{"formula": "bimolecular gas-phase exchange SiH2I2 + SiCl4 → SiHClI2 + SiHCl3", "xc": "CCSD(T)//ωB97X-D3(BJ)", "remark": "not checked against measurements", "ΔHr(T = 298 K) [kJ/mol]": -1.6}
{"formula": "Si0.5Ge0.5(100)-(2×1), with one Cl on each dimer atom", "case": "one impact of a neutral 25 eV Ar atom, incident along the normal, aimed at a point 0.1 Å from the highest Si atom, on a line that passes 0.64 Å from Cl 1.9 Å above the top and 0.10 Å from Si at the top, slab at 0 K, depths below the host's highest atom, negative above it", "xc": "r2SCAN molecular dynamics", "remark": "one trajectory, not a mean", "projectile depth at 43.1 fs [Å]": -2.63, "projectile depth at 60.6 fs [Å]": -2.36, "projectile depth at 129.9 fs [Å]": -2.26, "projectile depth at 255.3 fs [Å]": -3.19, "projectile depth at 381.3 fs [Å]": -4.48, "projectile depth at 465.3 fs [Å]": -5.44}
{"formula": "transition state of the gas-phase abstraction Cu(iPr-amd) + NH2 → Cu(CH3CH(CH3)NC(CH2)NCH(CH3)CH3) + NH3", "case": "doublet path; iPr-amd: N,N'-diisopropylacetamidinate", "xc": "ωB97X-D3(BJ)", "unsigned imaginary frequency νi [cm⁻¹]": 1492, "length of the additional Cu-N bond between the two reactants [Å]": 1.98, "Mayer bond index of the additional Cu–N bond joining the two reactants": 0.61, "net charge of the first reactant fragment from Hirshfeld population analysis [e]": 0.19, "sum of atomic spin populations over the first reactant": 1.00}
{"formula": "LiF (100) surface", "case": "ligand transfer F* + GaCl3 → Cl* + GaFCl2, which hands Cl to a top Li atom (originally bonded to 5 F), surface area of 1.18 nm² per cell", "xc": "HSE06-D3(BJ)//r2SCAN+rVV10", "remark": "not checked against measurements", "E_ads of the reactant prior to reaction (more negative = stronger binding) [eV]": -1.54, "reaction energy ΔE = E(separated products) − E(separated reactants), lowest-energy surface structure found [eV]": 0.52}
{"formula": "4H-SiC", "sg": "P63mc", "case": "F on C's site next to P on C's site, 4H polytype, charge +1, spin 1/2, on the quasi-cubic site of C and the quasi-cubic site of C, about C1 symmetry, nucleus: C with 4 Si at 1.87 to 1.89 Å, 4.98 Å from the atom with the most spin", "xc": "r2SCAN on HSE06 geometries", "remark": "in a test radical the isotropic part was over 25% off the all-electron value", "A_iso(¹³C) [MHz]": 31.0, "dipolar ¹³C hyperfine coupling constant T (A∥ = a_iso + 2T) [MHz]": 2.53}
{"formula": "the gas-phase protolysis ReF6 + CH3CH(CH3)OH → Re(CH3CH(CH3)O)F5 + HF", "xc": "transition-state theory with Eckart tunneling on PW6B95-D3(BJ)//ωB97X-D3(BJ)", "remark": "the same calculation in ωB97M-V missed its lab check on rates; strong spin-orbit coupling is left out", "log₁₀ of the second-order rate constant (cm³ molecule⁻¹ s⁻¹) in the infinite-pressure limit at 100 °C": -19.9, "log₁₀ of the second-order rate constant (cm³ molecule⁻¹ s⁻¹) in the infinite-pressure limit at 200 °C": -19.0, "log₁₀ of the second-order rate constant (cm³ molecule⁻¹ s⁻¹) in the infinite-pressure limit at 300 °C": -18.4, "log₁₀ of the second-order rate constant (cm³ molecule⁻¹ s⁻¹) in the infinite-pressure limit at 400 °C": -17.9}
{"formula": "Si vacancy with added 3 H near the interface of amorphous SiO2 on amorphous InGaZnO4", "case": "z = 1.8 Å into amorphous SiO2, with z = 0 at interface 1", "xc": "r²SCAN", "remark": "one site in one model; includes a wider rearrangement of the stack; an unsure charge correction; the same calculation in HSE06 missed its lab check", "Fermi level above the amorphous InGaZnO4 VBM at which charge states +1 and -1 have equal formation energy [eV]": 0.40}
{"formula": "alpha-Al2O3", "case": "Hf_Al–V_O center, charge -2, spin 1/2, about C1 symmetry, nucleus: Al with 6 O at 1.79 to 2.00 Å, 3.0 Å from the atom with the most spin", "xc": "HSE", "remark": "the sign means little, as η is near 1", "²⁷Al quadrupolar coupling constant [MHz]": -4.15, "quadrupolar asymmetry parameter ηQ": 0.98}
{"formula": "slab of GaN(0001) passivated with NH2 on ¾ of its uppermost Ga atoms and NH3 on the remaining ¼, at an added HCl coverage of 1.9 per nm²", "case": "surface area of 1.05 nm² per cell", "xc": "HSE06//r2SCAN+rVV10", "remark": "a rebuilt layer, which a real surface needn't reach; the polar slab has an unscreened field", "valence band edge of the top half of the slab, referenced to the vacuum level [eV]": -6.50, "LUMO level of the upper half of the slab relative to vacuum [eV]": -2.30}
{"formula": "one H atom captured in an O vacancy in a-InSnZnO_x (In:Sn:Zn = 1:1:1)", "case": "averaged over sites", "xc": "HISS", "remark": "a learned potential made the glass; not checked against measurements", "insertion energy per H into the vacancy from H2 gas, empty charge state 0, filled charge state +1, EF = CBM (negative means favourable) [eV]": -0.30, "insertion energy per H into the vacancy from H2 gas, empty charge state +2, filled charge state +1, EF = CBM (negative means favourable) [eV]": -0.73}
{"formula": "cubic SrTiO3", "sg": "Pm-3m", "case": "Li on Sr's site", "xc": "HSE", "displacement of Li from the lattice site in charge state +1 [Å]": 0.83}
{"formula": "reaction IrCp(CO)2* + H* → Ir(CO)2* + CpH* on Ir(100)", "xc": "optB88-vdW//rev-vdW-DF2", "remark": "this method puts whole depositions too far uphill; an adsorbate's ring lies on the surface, and has nearly left its metal", "ΔEr (each adsorbed species calculated separately) [eV]": -0.05}
{"formula": "amorphous In-Ga-Zn oxide (In:Ga:Zn = 1:3:2)", "case": "nearest metal to an H on metal at an O vacancy holding one H (charge +1)", "xc": "r2SCAN ΔSCF", "remark": "not checked against measurements; a learned potential made the glass; without the cell's charged background, about 0.2 eV higher per unit of positive charge; some sites include a lasting rearrangement of the glass", "Ga 2p binding energy minus its mean value in the defect-free film (averaged over 18 Ga sites) [eV]": 0.34, "Ga 2p XPS binding-energy shift from the element's average in the defect-free film (lowest of 18 sites occupied by Ga) [eV]": -0.02, "maximum ΔEB(Ga 2p) over 18 Ga-occupied sites, referenced to the mean for Ga in the defect-free film [eV]": 0.75, "average Ga 2p BE shift for the 14 sites with 3 O and 1 H nearest neighbors (vs. the Ga mean in the defect-free film) [eV]": 0.34}
{"formula": "m-HfO2(001) (bare, reconstructed)", "case": "one impact of a neutral 25 eV Ar atom, normal incidence, b = 1.65 Å and 1.17 Å to O atoms at 0.1 Å and 1.7 Å below the top respectively, Ts = 0 K", "xc": "r2SCAN molecular dynamics", "remark": "one trajectory, not a mean", "Ar projectile depth at deepest penetration (from the topmost host atom, positive downward) [Å]": 1.67, "minimum projectile–Hf separation during the impact [Å]": 2.21, "minimum projectile–O separation during the impact [Å]": 1.82}
{"formula": "interstitial H atom near the interface of a Si3N4 layer on Si(111)", "case": "interface 1, 5.8 Å deep in Si, 2 bonded Si neighbours when charged +1, 1 when charged -1", "xc": "HSE", "remark": "one site in one model; this method missed its lab check", "ε(+1/-1) − E_VBM, Si [eV]": 0.84, "thermodynamic transition level (+1/-1), energy below the conduction band minimum of Si [eV]": 0.29, "Fermi level above the amorphous Si3N4 VBM at which charge states +1 and -1 have equal formation energy [eV]": 2.29, "(+1/-1) charge transition level below the CBM of amorphous Si3N4 [eV]": 2.16}
{"formula": "zinc-blende GaP", "sg": "F-43m", "case": "Si_Ga–Zn_Ga center, defect charge of 0", "xc": "r²SCAN", "remark": "such values missed their lab check, which had only other elements; one k-point can split like atoms by about 0.3 eV", "initial-state ΔEB(Ga 2p) w.r.t. perfect crystal (avg. of 2 atoms at r = 5.1 Å from defect center, lower-valued of 2 site types at this r) [eV]": -0.15, "Ga 2p BE(defective) − BE(pristine), initial state only, 2-atom mean for the higher-valued of 2 kinds of site at 5.1 Å from the defect centre [eV]": 0.17, "initial-state Ga 2p core-level binding energy shift relative to the pristine crystal for an atom 5.8 Å from the defect center [eV]": -0.14}